{"formula": "perovskite-phase BaTiO3 with Sn occupying 5 of the Ti sites in 8 formula units", "case": "one quasi-random cell, stress-free, space group Amm2, pseudocubic axes a ≤ b ≤ c", "xc": "PBEsol on r2SCAN+rVV10 geometries", "remark": "not checked against measurements", "average a-axis dynamical effective charge of tin [e]": 4.84, "average Born dynamical charge of Sn along b [e]": 4.60, "average Born effective charge of Sn along the c axis [e]": 4.60, "average a-axis dynamical effective charge of oxygen [e]": -2.66, "average Born dynamical charge of O along b [e]": -2.59, "average Born effective charge of O along the c axis [e]": -2.59}